Simulation summary

| formula | space group | method | mean separation ⟨d⟩ between bismuth and its 3 closest neighbors [Å] |
|---|---|---|---|
| Bi₂ClInS₄ | No. 12 | r²SCAN | 2.684 |